DFT results

K2CoI4 (P21/m, no. 11) | r2SCAN+U+rVV10 | mean Bader basin volume (K) 23.2 Å³ | mean Bader basin volume (Co) 15.2 Å³ | mean Bader basin volume (I) 54.2 Å³
NiGa2S4 (P-3m1) | r2SCAN+rVV10 | mean Bader basin volume (Ni) 10.4 Å³ | mean Bader basin volume (Ga) 12.5 Å³ | mean Bader basin volume (S) 25.1 Å³
HfNi4Zn8 (I4/mmm, no. 139) | r2SCAN meta-GGA | mean Bader basin volume (Hf) 15.0 Å³ | mean Bader basin volume (Ni) 12.8 Å³ | mean Bader basin volume (Zn) 13.2 Å³
Rb5AuBr4 (I4/mmm) | r2SCAN+rVV10 | mean Bader basin volume (Rb) 29.6 Å³ | mean Bader basin volume (Au) 52.2 Å³ | mean Bader basin volume (Br) 49.0 Å³
Sr2AlTe4 (P21/m, no. 11) | r2SCAN+rVV10 | mean Bader basin volume (Sr) 20.5 Å³ | mean Bader basin volume (Al) 8.0 Å³ | mean Bader basin volume (Te) 46.0 Å³
hexagonal caesium nickel fluoride (P63/mmc, no. 194) | r2SCAN+U | mean Bader basin volume (Cs) 34.5 Å³ | mean Bader basin volume (Ni) 8.7 Å³ | mean Bader basin volume (F) 14.9 Å³
NaLiMgSe2 (P3m1, no. 156) | r2SCAN meta-GGA | mean Bader basin volume (Na) 9.9 Å³ | mean Bader basin volume (Li) 3.7 Å³ | mean Bader basin volume (Mg) 6.7 Å³ | mean Bader basin volume (Se) 45.6 Å³
La2IrCl (R-3m) | r2SCAN+rVV10 | mean Bader basin volume (La) 23.9 Å³ | mean Bader basin volume (Ir) 32.9 Å³ | mean Bader basin volume (Cl) 31.0 Å³
Zr6MoIn (R-3, no. 148) | r2SCAN meta-GGA | mean Bader basin volume (Zr) 19.7 Å³ | mean Bader basin volume (Mo) 28.4 Å³ | mean Bader basin volume (In) 29.0 Å³
Co(H2SeO3)2Cl2·2H2O (P21/c, no. 14) | r2SCAN+U+rVV10 | mean Bader basin volume (Co) 9.4 Å³ | mean Bader basin volume (H) 1.7 Å³ | mean Bader basin volume (Se) 14.8 Å³ | mean Bader basin volume (Cl) 29.3 Å³ | mean Bader basin volume (O) 15.0 Å³
Rb3Hg2Cl2F5 (I4/mmm) | r2SCAN meta-GGA | mean Bader basin volume (Rb) 26.3 Å³ | mean Bader basin volume (Hg) 17.8 Å³ | mean Bader basin volume (Cl) 35.0 Å³ | mean Bader basin volume (F) 15.6 Å³
FeNiPt2 (I4/mmm) | r2SCAN meta-GGA | mean Bader basin volume (Fe) 9.6 Å³ | mean Bader basin volume (Ni) 10.3 Å³ | mean Bader basin volume (Pt) 17.1 Å³
Ra4CmIr3O12 (C2/m, no. 12) | r2SCAN meta-GGA | mean Bader basin volume (Ra) 25.9 Å³ | mean Bader basin volume (Cm) 15.8 Å³ | mean Bader basin volume (Ir) 11.5 Å³ | mean Bader basin volume (O) 12.9 Å³
Ta10Ga6N (P-31m) | r2SCAN meta-GGA | mean Bader basin volume (Ta) 15.7 Å³ | mean Bader basin volume (Ga) 16.7 Å³ | mean Bader basin volume (N) 10.5 Å³
Fe3Ge2O8 (P21/c) | r2SCAN+U | mean Bader basin volume (Fe) 8.2 Å³ | mean Bader basin volume (Ge) 7.8 Å³ | mean Bader basin volume (O) 13.1 Å³
Y2Ni2Zn (C2/c, no. 15) | r2SCAN meta-GGA | mean Bader basin volume (Y) 16.3 Å³ | mean Bader basin volume (Ni) 19.7 Å³ | mean Bader basin volume (Zn) 19.9 Å³
Li2Sc(HPO4)(PO4) (P21) | r2SCAN meta-GGA | mean Bader basin volume (Li) 3.1 Å³ | mean Bader basin volume (Sc) 8.3 Å³ | mean Bader basin volume (H) 1.2 Å³ | mean Bader basin volume (P) 2.8 Å³ | mean Bader basin volume (O) 15.8 Å³
silver(I) tellurite (Ag2TeO3) (P21/c, no. 14) | r2SCAN meta-GGA | mean Bader basin volume (Ag) 18.4 Å³ | mean Bader basin volume (Te) 16.7 Å³ | mean Bader basin volume (O) 12.7 Å³
PbBi2CdO6 (R3) | r2SCAN meta-GGA | mean Bader basin volume (Pb) 14.8 Å³ | mean Bader basin volume (Bi) 19.5 Å³ | mean Bader basin volume (Cd) 15.1 Å³ | mean Bader basin volume (O) 14.0 Å³
Y8Ge3BiTe4 (R-3m, no. 166) | r2SCAN+rVV10 | mean Bader basin volume (Y) 16.8 Å³ | mean Bader basin volume (Ge) 36.4 Å³ | mean Bader basin volume (Bi) 41.2 Å³ | mean Bader basin volume (Te) 41.4 Å³
BaInAmO4 (P21/c, no. 14) | r2SCAN meta-GGA | mean Bader basin volume (Ba) 24.0 Å³ | mean Bader basin volume (In) 11.3 Å³ | mean Bader basin volume (Am) 18.6 Å³ | mean Bader basin volume (O) 14.2 Å³
C24H42Br2N2S2Si2 (P-1) | r2SCAN+rVV10 | mean Bader basin volume (N) 17.3 Å³ | mean Bader basin volume (H) 6.9 Å³ | mean Bader basin volume (Si) 4.7 Å³ | mean Bader basin volume (C) 10.0 Å³ | mean Bader basin volume (S) 24.6 Å³ | mean Bader basin volume (Br) 32.8 Å³
Ni5InTe (P4/mmm, no. 123) | r2SCAN meta-GGA | mean Bader basin volume (Ni) 12.5 Å³ | mean Bader basin volume (In) 14.3 Å³ | mean Bader basin volume (Te) 21.1 Å³
Ti3Ni (Cmcm, no. 63) | r2SCAN meta-GGA | mean Bader basin volume (Ti) 13.0 Å³ | mean Bader basin volume (Ni) 21.6 Å³